Computed values

| compound | symmetry | system | method | result |
|---|---|---|---|---|
| monoclinic Au5In | P2/m, monoclinic | neutral In-on-Au antisite (InAu) (site 2 of 3), supercell size: 36 atoms, chemical potential limit: Au-rich | r2SCAN meta-GGA | E_f 0.22 eV |
| rhombohedral ScZn3AlO6 | R3m, rhombohedral | neutral O vacancy (VO) (site 6 of 6), periodic cell with 33 atoms | GW (G₀W₀@r2SCAN) | computed largest energy gap near the Fermi level 2.635 eV; computed HOMO-LUMO gap 2.635 eV |
| monoclinic ordered HfTe1.5Se1.5 | Pm, monoclinic | - | rVV10 | formation enthalpy -0.75 eV/atom |
| (100) monoclinic Ca3Pd2Au7 surface | C2/m, monoclinic | film 13.5 angstroms in thickness | r2SCAN meta-GGA | γ_surf 0.96 J/m² |
| monoclinic TiTaO4 | P2/c, monoclinic | - | r2SCAN+SOC | mean density of states in a window of roughly ±0.4 eV centred on EF 0.285 states/eV per atom; largest local magnetic moment (spin contribution) 0.812 μ_B; maximum magnitude of the site-projected orbital moment 0.018 μ_B |
| hexagonal ZrNbRh6 | P6_3/mmc, hexagonal | neutral Zr vacancy (VZr), periodic cell with 48 atoms | r2SCAN meta-GGA | average displacement of first-nearest-neighbor atoms away from the defect site -0.065 Å; maximum atomic displacement in the host lattice 0.074 Å |
| frankdicksonite (BaF2) | - | (110) surface, film 8.7 angstroms in thickness | r2SCAN+rVV10 | E_vac − E_VBM 6.81 eV |
| Ag5Cu2 | R-3m | - | DFT (PBEsol) | K0 128 GPa |
| monoclinic VTaC2 | C2/m, monoclinic | - | PET-MAD-S 1.6 (machine-learned potential) | Voigt–Reuss–Hill shear modulus 149.6 GPa; Hill-averaged Young's modulus 369.5 GPa; Poisson's ratio (Hill) 0.235; polycrystalline longitudinal sound velocity 6.401 km/s; shear sound speed (polycrystalline) 3.767 km/s; elastic-constant Debye temperature TD 575.4 K |
| orthorhombic Sr2PbGe2 | Cmmm, orthorhombic | neutral Pb vacancy (VPb), periodic cell with 30 atoms | r2SCAN meta-GGA | mean density of states in a window of roughly ±0.4 eV centred on EF 0.397 states/eV per atom |
| rhombohedral Sc7NiBr12 | R-3, rhombohedral | - | r2SCAN0 | computed HOMO-LUMO gap 2.148 eV; largest local magnetic moment (spin contribution) 0.715 μ_B |
| tetragonal Ti2TaNi2Al5 | P4/mbm, tetragonal | neutral Ta-on-Ni antisite (TaNi), supercell size: 40 atoms, reference: pure elements | r2SCAN+rVV10 | E_f 2.85 eV |